Computed values

- calcium hexaboride in Pm-3m: hybrid DFT (HSE06) calculated bandgap 0.41 eV [lab value: band gap = 1.0 eV]
- carbon dioxide in P42/mnm, started as P41212: RS-DDH calculated bandgap 11.57 eV
- Au5Cu3 in I4mm, at 4 GPa: BLYP calculated bandgap 0.00 eV
- Ti2Mo2Ru in I4/mmm, +2.4% uniaxial strain along [100]: WC calculated bandgap 0.00 eV
- MnNbSe3 in P21/m, on the lattice of MnVSe3: rVV10 calculated bandgap 0.00 eV
- Fe2Ni9Sn in P4/mmm: HISS calculated bandgap 0.00 eV
- VSi in P213: PBEsol+SOC calculated bandgap 0.00 eV
- In3GaTe3Se in Cm, +0.75% uniaxial strain along [010]: DFT-LDA calculated bandgap 0.00 eV